Computed values

tetragonal CuPt9Zn2 (P4/mmm, #123), neutral Cu on the Pt site (CuPt) (site 1 of 4), cell size N_atoms = 48
functional: r²SCAN
density of states within about 0.4 eV of the Fermi level: 0.739 states/eV per atom

Hf3RhCu2 (P4/mmm), (110) surface, 9.2 Å film
functional: PET-OMAD-S (machine-learned potential)
surface energy: 1.64 J/m2

trigonal Cd4S3Se (P3m1, #156), Al-for-Cd substitution (AlCd) (site 2 of 4), doped with 25% aluminum
functional: r²SCAN
lattice constant a: 4.224 Å
lattice constant c: 13.21 Å
mean distance from the doped site to its 4 nearest neighbours: 2.461 Å
change in volume per atom: -2.959 %

MgScPd6 (P4/mmm), neutral Pd-on-Mg antisite, 32-atom cell
functional: r2SCAN+rVV10
density of states within about 0.4 eV of the Fermi level: 0.798 states/eV per atom

tetragonal Br4STl6 (P4/mnc, #128), neutral S vacancy (VS), cell size N_atoms = 44
functional: r2SCANh
theoretical gap between filled and empty levels: 1.317 eV

Mn2Pd3Ag6 (C2/m)
functional: r²SCAN
density of states within about 0.4 eV of the Fermi level: 0.342 states/eV per atom
spin polarisation near the Fermi level: -18.60 %
largest spin moment on one atom: 4.404 μB

tetragonal AgC2Na (P4/mmm, #123)
functional: PET-OMAD-S (machine-learned potential)
formation energy: 0.49 eV/atom

tetragonal C2N3Nb2Ti3 (I4/mmm, #139)
functional: HSE
remark: doubtful: it includes the strain energy of another functional's geometry
formation energy: -1.24 eV/atom

2H-Te2W, free-standing 2D crystal, 3 ML
functional: r2SCAN+rVV10
electron affinity: 3.74 eV

Hf2Zn3 (Cmcm)
functional: HSE
remark: doubtful: it includes the strain energy of another functional's geometry
formation energy: -0.19 eV/atom

Fe3CoNi3 (R3m), (11-20) surface, 6.2 Å film
functional: GGA-PBEsol
mean distance to the nearest neighbour: 2.369 Å
distance between the film's outermost nuclei: 5.067 Å
shortest distance between two atoms: 2.283 Å

Hf4Nb2TiC7 (Imm2), Zr substituting for Nb (site 1 of 2), 1 in 4
functional: r²SCAN
lattice constant a: 3.231 Å
lattice constant b: 4.573 Å
lattice constant c: 22.60 Å
mean distance from the doped site to its 6 nearest neighbours: 2.313 Å
change in volume per atom: 1.079 %

rhombohedral InPd4Sc2Y (R-3m, #166), (10-10) surface plane, 5.4 Å thin film
functional: HSE
remark: doubtful: it includes the strain energy of another functional's geometry
surface energy: 1.25 J/m2

hexagonal P4Ru6Zr (P-6m2, #187), neutral Ru vacancy (VRu) (4-fold site), pure-element reservoirs, 33-atom supercell
functional: MACE-MPA-0 (machine-learned potential)
formation energy: 1.19 eV

orthorhombic HNaSb2Sr3 (Immm, #71), (010) surface plane, 12.2 Å thin film
functional: BEEF-vdW
remark: doubtful: the gap is so narrow that the bands may be crossed or inverted
theoretical smallest direct gap: 0.022 eV

SrZn3 (Pmmn), (100) surface, 8.6 Å film
functional: GGA-PBEsol
surface energy: 0.86 J/m2